RPBE ΔSCF on r2SCAN+rVV10 geometries run on (2×2)-O_fcc/Ir(111) at θ_O = 0.25, surface Ir atom (bonded to H and 9 Ir; 1.2 Å below the adsorbate-free surface's top heavy atom) beside intact adsorbed SiH2Cl2, surface coverage 0.98 nm⁻² (remark: its lab check passed, but had no case like this; at best metastable, as a reacted form is lower) finished: core-level Ir 4f7/2 binding energy (from the Fermi level, calibrated to one measured line) = 60.34 eV, core-level Ir 4f7/2 binding-energy shift (relative to the substrate's own line) = -0.47 eV